Computed values

- a-Ga-Zn-O (cation ratio Ga:Zn = 1:5), O atom (bonded to 1 Ga and 2 Zn; 2.79 Å from the defect) at an O vacancy (charge 0; the missing O was bonded to 2 Ga and 1 Zn; nearest metals Ga at 1.6 Å, Ga at 1.8 Å, Zn at 2.5 Å, Zn at 3.0 Å and Zn at 3.4 Å): DFT (r2SCAN) (remark: not checked against measurements; a learned potential made the glass; with the core hole its sign may differ) initial-state ΔBE(O 1s) vs. the O mean in the defect-free film -0.41 eV, change in the atom's initial-state O 1s binding energy on introducing the defect -0.23 eV